Calculated properties

Cl6Cs2EuSn (No. 225) / r2SCAN+rVV10 / magnetic moment per atom 0.70 μB/atom